First-principles data

Q: What does DD-PBE0 on HSE06 geometries give for a lanthanum–yttrium defect pair (LaHf–YHf) in ferroelectric orthorhombic hafnium(IV) oxide (charge -1, spin 1/2, about C1 symmetry, nucleus: Hf with 7 O at 2.04 to 2.25 Å, 4.07 Å from the atom with the most spin) (remark: this charge is never the stable one; the electron may be partly the host's own)?
A: The atomic spin population (Voronoi partitioning) is 0.008 electrons.